* ZnTeMoO6 in P21212: HISS calculated widest band gap in the vicinity of the Fermi level 4.672 eV, calculated E_gap (HOMO-LUMO) 4.672 eV
* Sn2InAu (11-20) surface in #160, t_film = 4.3 Å: DFT-LDA vacuum work function 4.25 eV
* Sn2MnO2Cl2, atomically thin sheet: GGA-PBEsol maximum local spin moment 4.120 μ_B
* Ti3C2N in #12, Hf(Ti) center (site 2 of 2), 1 in every 15 substituted: r2SCAN meta-GGA lattice constant a 5.286 Å, unit-cell edge length b 9.169 Å, c lattice constant 3.052 Å, mean dopant-site bond length (CN = 6) 2.205 Å, atomic volume change ΔΩ/Ω0 1.732 %